We ran r2SCAN on Y₂TeS₂ in Immm and found that its D_calc is 4.05 g/cm³, its decomposition energy ΔEd (compound minus competing phases) is 0 meV per atom and its E_coh per atom is 5.46 eV/atom.

When Zn3TeSe2 in Cc (gap: own, wavelength: 589, thickness: 500) is calculated with r²SCAN with independent particles and r²SCANh's gap, at long wavelengths, the static refractive index in the independent-particle approximation is 2.552 and the Δn(ω→0) in the IPA is 0.003.

We ran r²SCAN+rVV10 on a PbTe₂(213) slab in I4/mcm and found that its surface energy per unit area is 0.4 J/m2.

When ZrSnSe4 in Imm2 is calculated with an optimally tuned hybrid (PBE-based, with a spin-orbit correction), the theoretical smallest vertical gap minus fundamental gap at the optimally tuned hybrid level is 0.32 eV.

When Fe₂C in Pnnm is calculated with OFR2, the ΔEf is 0.0 eV/atom. When Fe2C (phase not stated) is measured, the formation enthalpy is 20.6 kJ/mol (298 K).

We ran r²SCAN+rVV10 on LaLuAl₄ in R-3m and found that its ΔEf is -0.5 eV/atom.

When AgAlTe2 in Ibam is calculated with r²SCAN+rVV10, the modulus of rigidity is 15 GPa and the Young's modulus E is 38 GPa.

We ran r2SCAN on double perovskite Sr₂MgWO₆ in I4/m and found that its ε(0) is 21.

We ran r²SCAN+rVV10 on a HgIn₆Te₄(01-1) slab in P-1 and found that its surface energy per unit area is 0.4 J/m2.

We ran r2SCAN on Y₂Pd₂Al in C2/c and found that its D_calc is 6.65 g/cm³, its decomposition energy ΔEd (compound minus competing phases) is 24 meV per atom, its E_coh per atom is 4.90 eV/atom and its electronic DOS g(EF) is 0.59 per eV per atom.

When Hg₃BeSe₄ in I-42m is calculated with r²SCAN+rVV10, the ΔEf is -0.4 eV/atom.

When the (11-22) surface of C40 NbSi2 in P6222 is calculated with r2SCAN, the surface energy per unit area is 2.2 J/m2.

When β-Ge₃N₄ in P6₃/m is calculated with r2SCAN, the largest principal value of the r2SCAN BTE lattice thermal conductivity tensor at room temperature is 104.25 W m-1 K-1.

When In2F3 in P21/c is calculated with HSE06, the theoretical Eg^dir is 2.99 eV and the theoretical fundamental gap including spin–orbit effects is 2.62 eV.

When BiSbS₃ in Pnma is calculated with HSE06+D3, the theoretical band-gap energy is 1.6 eV.

When chalcopyrite CuAlS2 in I-42d is calculated with MPB, on r²SCAN with the gap of HSE06, the minimum pitch between two waveguides at 1310 nm is 1517 nm.

We ran derived from first-order quasi-harmonic phonons in HSE06 (with r²SCAN's k-mesh correction) on Sr₃GaN₃ in P6₃/m and found that its HSE06 thermoelastic relaxation strength Δ at room temperature is 13.83 parts per thousand.

When BaMg₂Sn₂ in P4/nmm is calculated with r2SCAN, the average volume per atom is 29 Å3/atom.

We ran r2SCAN on wurtzite-stannite Cu₂MnSiS₄ and found that its ΔEf is -0.7 eV/atom.

We ran r²SCAN+U on Mg₂Mn(PO₄)₂ in P2₁/c and found that its modulus of rigidity is 39 GPa and its Young's modulus E is 99 GPa.

When rock-salt ZnS in Fm-3m (gap: HSE06, wavelength: 633, thickness: 500) is calculated with r²SCAN with independent particles and HSE06's gap, the polarization anisotropy of the absorption onset is 0.00 eV, the α at λ = 633 nm is 0.00 per μm, the theoretical maximum solar cell efficiency for a film 500 nm thick is 0.2 % and the high-frequency dielectric constant ε∞ in the independent-particle approximation is 7.93. As measured, ZnS (phase not stated) has an electronic permittivity of 5.1.

When Lu3Au3Bi4 in I-43d is calculated with HSE06, the average volume per atom is 25 Å3/atom.

We ran r2SCAN on tetragonal Sr₂NiMoO₆ and found that its net magnetic moment μ is 0.0 μ_B/atom.

We ran r2SCAN on MgRh2Sn in Fm-3m and found that its average volume per atom is 16 Å3/atom.